| crystal | system | theory | remark | result |
|---|---|---|---|---|
| EtSH adsorbed on Ge(111), with one Cl on each top Ge atom | molecular adsorption, coverage 0.80 nm⁻² | r2SCAN+rVV10 | - | net Bader charge of the adsorbate 0.02 e; ΔE_vac on adsorption 0.11 eV |
| N2H4 adsorbed on Ir(111) precovered with 2.9 PF3 per nm² | 1.03 nm² cell | rev-vdW-DF2 | - | net Bader charge of the adsorbate 0.35 e; ΔΦ (after minus before adsorption) -0.98 eV; ω_max of the adsorbate (harmonic) 3376 cm⁻¹ |
| CH2CH2OH adsorbed on Mo(110) precovered with 2.3 (EtCp) per nm² | 1.75 nm² cell | rev-vdW-DF2 | - | net Bader charge of the adsorbate -0.56 e; ΔΦ (after minus before adsorption) -0.03 eV; ω_max of the adsorbate (harmonic) 3371 cm⁻¹ |
| SiH3(NiPr2) on the GaN(0001) surface with 3/4 ML NH2 and 1/4 ML NH3 on the top Ga atoms | molecular adsorption, coverage 0.95 nm⁻² | r2SCAN+rVV10 | the slab has an unscreened polarization field | net Bader charge of the adsorbate -0.02 e; ΔE_vac on adsorption 0.43 eV |
| CH3NCHCCH2 on the (101) face of Al/Cu-terminated θ-CuAl2 | - | rev-vdW-DF2 | - | net Bader charge of the adsorbate -1.87 e; adsorption-induced work function shift Δφ for a surface area of 1.41 nm² per adsorbate -0.44 eV; ω_max of the adsorbate (harmonic) 3004 cm⁻¹ |
| SiH3Cl on Si-terminated tetragonal WSi2(112) in the presence of preadsorbed oxygen (12.9 × 10¹⁴ atoms/cm²) | cell cross-section 1.24 nm^2 | rev-vdW-DF2 | the surface itself rearranges; it may split as it lands; may include a further rebuilding of the surface | net Bader charge of the adsorbate 0.08 e; ΔΦ (after minus before adsorption) -0.70 eV; ω_max of the adsorbate (harmonic) 2234 cm⁻¹ |
| CH3C(CH)(CH2)NH2/Pt(111) | - | rev-vdW-DF2 | - | net Bader charge of the adsorbate 0.10 e; adsorption-induced work function shift Δφ for a surface area of 1.29 nm² per adsorbate -1.20 eV; ω_max of the adsorbate (harmonic) 3375 cm⁻¹ |
| AlH(CH3) on the Al-terminated (110) surface of Al3Ta precovered with 5.7 I/nm² | cell cross-section 1.4 nm^2 | rev-vdW-DF2 | the layer rearranges into a higher form than its reference, and a lower one may exist; an adsorbed state may be short-lived | net Bader charge of the adsorbate 0.35 e; ΔΦ (after minus before adsorption) -0.16 eV; ω_max of the adsorbate (harmonic) 3008 cm⁻¹ |
| AlH3(N(CH3)3) adsorbed on Al/Ir-terminated IrAl(110) precovered with 6.8 Cl per nm² | cell cross-section 1.02 nm^2 | rev-vdW-DF2 | it may split as it lands | net Bader charge of the adsorbate 0.84 e; ΔΦ (after minus before adsorption) -1.40 eV; ω_max of the adsorbate (harmonic) 3059 cm⁻¹ |
| Mo(PF3)5* on tetragonal MoSi2(110) (Mo/Si termination) | - | rev-vdW-DF2 | - | net Bader charge of the adsorbate -0.63 e; adsorption-induced work function shift Δφ for a surface area of 1.61 nm² per adsorbate 0.56 eV; ω_max of the adsorbate (harmonic) 869 cm⁻¹ |
| cyclo[CH(SiI)CHCHCHCH] adsorbed on Si-terminated Mo5Si3(110) | - | rev-vdW-DF2 | a bond is so stretched that an adsorbate may be little more than its pieces | net Bader charge of the adsorbate -1.70 e; adsorption-induced work function shift Δφ for a surface area of 1.01 nm² per adsorbate -0.85 eV; ω_max of the adsorbate (harmonic) 3089 cm⁻¹ |
| Ni(tmeda)(C2H4)Cl adsorbed on Al-terminated Ni2Al3(10-11) | tmeda: tetramethylethylenediamine | rev-vdW-DF2 | some starts fell apart, so it may be short-lived | net Bader charge of the adsorbate -3.03 e; adsorption-induced work function shift Δφ for a surface area of 1.93 nm² per adsorbate -0.38 eV; ω_max of the adsorbate (harmonic) 3056 cm⁻¹ |
| Al(CH3CH(CH2)CH3)(acac) adsorbed on Al/Cu-terminated η2-CuAl(001) (axes b < c < a) | acac: acetylacetonate | rev-vdW-DF2 | - | net Bader charge of the adsorbate -1.10 e; adsorption-induced work function shift Δφ for a surface area of 1.48 nm² per adsorbate -0.30 eV; ω_max of the adsorbate (harmonic) 3063 cm⁻¹ |
| C2H4/monoclinic HfO2(001) adsorption system, bare surface | molecular adsorption, coverage 0.95 nm⁻² | r2SCAN+rVV10 | the surface is metastable, as it has a lower form; a bond of the surface opens | net Bader charge of the adsorbate -0.03 e; ΔE_vac on adsorption -0.14 eV |
| iPrOH adsorbed on a free monolayer of WS2 | molecular adsorption, coverage 0.72 nm⁻² | r2SCAN+rVV10 | - | net Bader charge of the adsorbate 0.00 e; ΔE_vac on adsorption -0.04 eV |
| pyridine adsorbed on α-quartz SiO2(0001) with 9.7 F per nm² | coverage 0.70 per nm², intact | r2SCAN+rVV10 | - | net Bader charge of the adsorbate 0.09 e; ΔE_vac on adsorption -1.28 eV |
| atomic Ru adsorbed on Ru/Si-terminated CsCl-type RuSi(110) precovered with 12.3 Si per nm² | cell cross-section 0.97 nm^2 | rev-vdW-DF2 | the surface itself rearranges | net Bader charge of the adsorbate -0.92 e; ΔΦ (after minus before adsorption) 0.04 eV; ω_max of the adsorbate (harmonic) 213 cm⁻¹ |
| InMe3 adsorbed on fluorinated monoclinic ZrO2(001), with 7.5 bridging F per nm² | molecular adsorption, coverage 0.93 nm⁻² | r2SCAN+rVV10 | - | net Bader charge of the adsorbate 0.11 e; ΔE_vac on adsorption -0.31 eV |
| atomic H adsorbed on Si-terminated C54-TiSi2(111) precovered with 17.6 H per nm² | 1.36 nm² cell | rev-vdW-DF2 | the surface itself rearranges; the layer has a lower arrangement that the search missed; the search may have missed a lower arrangement of the layer; may include a further rebuilding of the surface | net Bader charge of the adsorbate -0.61 e; ΔΦ (after minus before adsorption) 0.01 eV; ω_max of the adsorbate (harmonic) 1342 cm⁻¹ |
| AlCl3 on the Al-terminated (100) surface of RuAl precovered with 5.6 Cl/nm² | cell cross-section 1.07 nm^2 | rev-vdW-DF2 | the search may have missed a lower arrangement of the layer | net Bader charge of the adsorbate -0.35 e; ΔΦ (after minus before adsorption) -0.13 eV; ω_max of the adsorbate (harmonic) 474 cm⁻¹ |
| Cl atom on Ni-terminated δ-Ni2Si(100) with axes b < a < c and a N(CH3)2 precoverage of 3.8 nm⁻² | cell cross-section 1.05 nm^2 | rev-vdW-DF2 | the layer rearranges into a higher form than its reference, and a lower one may exist | net Bader charge of the adsorbate -0.55 e; ΔΦ (after minus before adsorption) 0.23 eV; ω_max of the adsorbate (harmonic) 221 cm⁻¹ |
| Al(CH3)3 adsorbed on Al-terminated Al3Ti(110) precovered with 8.6 Br per nm² | 1.4 nm² cell | rev-vdW-DF2 | the surface itself rearranges; the layer rearranges into a lower form than its reference; an adsorbed state may be short-lived; it may split as it lands; the layer has a lower arrangement that the search missed; may include a further rebuilding of the surface | net Bader charge of the adsorbate -0.01 e; ΔΦ (after minus before adsorption) 0.21 eV; ω_max of the adsorbate (harmonic) 2999 cm⁻¹ |
| Si2Cl6/Mo3Si(110) (Si termination, CO precoverage 3.0 nm⁻²) | cell cross-section 1.35 nm^2 | rev-vdW-DF2 | - | net Bader charge of the adsorbate -0.04 e; ΔΦ (after minus before adsorption) -0.45 eV; ω_max of the adsorbate (harmonic) 588 cm⁻¹ |
| (CH3)2NNH2 on the methylcyclopentadienyl-modified Ru(0001) slab (initial MeCp surface density 1.9 per nm²) | cell cross-section 1.59 nm^2 | rev-vdW-DF2 | - | net Bader charge of the adsorbate 0.10 e; ΔΦ (after minus before adsorption) -0.59 eV; ω_max of the adsorbate (harmonic) 3260 cm⁻¹ |